DFT results

Crystal, Case, Functional, a_iso(¹¹B) [MHz], Axial part b of the boron-11 hyperfine tensor (where A∥ = a + 2b) [MHz], Boron-11 quadrupole coupling constant (QCC) [MHz], Voronoi spin population of the atom [electrons]
zinc-blende boron nitride, "V_{N}-Be_{B} complex, charge +1, spin 1/2, about C3v symmetry, nucleus: B with 4 N at 1.55 to 1.61 Å, 2.4 Å from the atom with the most spin, mean of 3 alike", DD-PBE0 on HSE06 geometries, 4.08, 0.83, 0.71, 0.006